Simulation summary

crystal & symmetry & method & result \\
\hline
PbCl2-type BaBrCl & Pnma & r2SCAN+rVV10 & formation energy -2.75 eV/atom \\
Ce$_2$LiNaS$_4$ & Imma, #74 & DFT-r2SCAN & volume 24.1 Å³/atom \\